Simulation summary

| Crystal | Symmetry | Case | Method | Remark | Theoretical energy gap [eV] |
|---|---|---|---|---|---|
| Hg3Be5S7Se | P3m1 | +2.4% biaxial strain in the (10-10) plane, other dimensions held | LDA | doubtful: the gap is so narrow that the bands may be crossed or inverted | 0.13 |